Calculated properties

1. Mg3CdTe4 in P-43m, cubic, P interstitial, atomically ordered alloy: r2SCAN+rVV10 net atomic charge of P from Bader analysis, defect charge state +1 -0.38 e, net atomic charge of P from Bader analysis, defect charge state -1 -1.17 e
2. MgZnO2 in Pmc2_1, orthorhombic, P dopant on an O site, ordered alloy, 2a site coordinated by 2 Mg and 2 Zn at an average distance of 1.98 Å: r2SCAN net atomic charge of P from Bader analysis, defect charge state +7 3.89 e, net atomic charge of P from Bader analysis, defect charge state +5 2.34 e, net atomic charge of P from Bader analysis, defect charge state +3 1.08 e, net atomic charge of P from Bader analysis, defect charge state 0 -1.09 e, net atomic charge of P from Bader analysis, defect charge state -1 -1.61 e